First-principles data

[r²SCAN+rVV10] silicon (100)-(2×1) with a single hydrogen on each dimer atom, etch step I(g) → I (on its neighbour Si and a further Si), with the surface's Si-Si parted (the first reaction of I• near the Si-Si back bond of (*Si)2(*SiH)SiI), simulation cell with a 1.18 nm² cross-section parallel to the surface: Si-I distance of the newly formed bond in the product = 3.07 Å